When TiBiTe2 (space group P-6m2) is calculated with DFT (LDA), the density of states within about 0.2 eV of the Fermi energy is 0.693 states/eV per atom, the average band velocity magnitude at EF is 3.952 10⁵ m/s and the maximum local spin moment is 0.000 Bohr magnetons.